lanthanum chromium selenide (LaCr4Se8) in R-3m, rhombohedral, temp. 300 K by r²SCAN (remark: metallic, and in good metals electrons carry most of the heat; the lattice part leaves out scattering by electrons, so may be too high) → lattice thermal conductivity 2.7 W/(m K), isotopically pure lattice thermal conductivity 2.7 W/(m K), lattice thermal conductivity in 100 nm grains 1.9 W/(m K), lattice thermal diffusivity 1.7 mm²/s, isochoric heat capacity 1.60 MJ/(m³ K), heat capacity weighted anharmonic linewidth percent of frequency 1.3
calcium tin oxide (Ca3Sn2O7) in Cmc2_1, orthorhombic, temp. 300 K by r²SCAN → lattice thermal conductivity 4.8 W/(m K), isotopically pure lattice thermal conductivity 4.8 W/(m K), lattice thermal conductivity in 100 nm grains 3.4 W/(m K), lattice thermal diffusivity 1.9 mm²/s, isochoric heat capacity 2.53 MJ/(m³ K), heat capacity weighted anharmonic linewidth percent of frequency 2.0
CrWO3 in P21/c, at 600 K by r²SCAN+U → lattice thermal conductivity (a) 5.0 W/(m K), lattice thermal conductivity (b) 4.9 W/(m K), lattice thermal conductivity (c) 4.3 W/(m K)
NiV(BO3)2 in P-1, at 300 K by r²SCAN+U → lattice thermal conductivity (a) 15 W/(m K), lattice thermal conductivity (b) 15 W/(m K), lattice thermal conductivity (c) 13 W/(m K)
copper chromium sulfide (Cu2CrS4) in P-42m, tetragonal, temp. 300 K by r²SCAN+rVV10 → lattice thermal conductivity 8.7 W/(m K), isotopically pure lattice thermal conductivity 8.8 W/(m K), lattice thermal conductivity in 100 nm grains 5.3 W/(m K), lattice thermal diffusivity 4.8 mm²/s, isochoric heat capacity 1.81 MJ/(m³ K), heat capacity weighted anharmonic linewidth percent of frequency 1.3
samarium gallium oxide (Sm3GaO6) in Cmc2_1, orthorhombic, temp. 600 K by r²SCAN → lattice thermal conductivity (a) 2.6 W/(m K), lattice thermal conductivity (b) 2.3 W/(m K), lattice thermal conductivity (c) 3.2 W/(m K)
β′-Mg9Si5, temp. 300 K by r²SCAN → lattice thermal conductivity (a) 2.5 W/(m K), lattice thermal conductivity (b) 2.5 W/(m K), lattice thermal conductivity (c) 2.6 W/(m K)
calcite-type InBO3 in R-3c, at 600 K by r²SCAN → lattice thermal conductivity 7.7 W/(m K), isotopically pure lattice thermal conductivity 7.9 W/(m K), lattice thermal conductivity in 100 nm grains 5.6 W/(m K), lattice thermal diffusivity 2.3 mm²/s, isochoric heat capacity 3.35 MJ/(m³ K), heat capacity weighted anharmonic linewidth percent of frequency 2.3
Ba2SrO3 in Immm, at 300 K by r²SCAN → lattice thermal conductivity (a) 3.0 W/(m K), lattice thermal conductivity (b) 2.7 W/(m K), lattice thermal conductivity (c) 2.5 W/(m K)
BaZn3(BO3)2F2 in P-3, at 300 K by r²SCAN → lattice thermal conductivity (a) 2.4 W/(m K), lattice thermal conductivity (b) 2.4 W/(m K), lattice thermal conductivity (c) 1.7 W/(m K)
strontium cobalt oxide (Sr6Co5O15) in C2, monoclinic, temp. 300 K by r²SCAN+U → lattice thermal conductivity (a) 3.9 W/(m K), lattice thermal conductivity (b) 1.4 W/(m K), lattice thermal conductivity (c) 2.8 W/(m K)
sodium cerium sulfide (Na2CeS3) in C2/m, monoclinic, temp. 300 K by r²SCAN → lattice thermal conductivity 1.8 W/(m K), isotopically pure lattice thermal conductivity 1.8 W/(m K), lattice thermal conductivity in 100 nm grains 1.4 W/(m K), lattice thermal diffusivity 1.1 mm²/s, isochoric heat capacity 1.66 MJ/(m³ K), heat capacity weighted anharmonic linewidth percent of frequency 3.1